Calculations on perovskite NiLiH₃ with DFT-r2SCAN yield a density of 3.44 g/cm3, a decomposition energy (negative if stable) of -20 meV per atom, a cohesive energy E_c of 2.93 eV atom⁻¹ and a N(E_F) of 0.14 per eV per atom.